First-principles data

We ran HSE06 on r²SCAN geometries on an In atom (bonded to 5 O; 2.64 Å from the defect) at an O vacancy holding two H (charge +2; as one H on metal and a hydroxyl; the missing O was bonded to 2 In and 2 Zn; nearest metals In at 2.0 Å, In at 2.2 Å, Zn at 2.2 Å, Zn at 2.3 Å and Ga at 3.4 Å) in amorphous InGaZnO₄ with a low mass density of 5.24 g cm⁻³ (remark: such values missed their lab check, which had only other elements; a learned potential made the glass) and found that its C_Q(¹¹⁵In) is -230 MHz.